Calculated properties

Task: estimate the SevenNet-l3i5 (machine-learned potential) result for OPbSc3 in Pm-3m (remark: without LO-TO splitting).
Answer: ω_max(Γ) 292 cm⁻¹